Computed values

In4PSb3 (space group Pmm2) by DFT (PBEsol) (remark: doubtful) → Debye temperature (elastic) 210.4 K
bcc Mo(110), 4.5 Å film by MEAM (force field) → E_surf 2.8 J/m2; vs observed: Mo (Im-3m): mean surface energy = 1.96 J/m² (solid at melting point)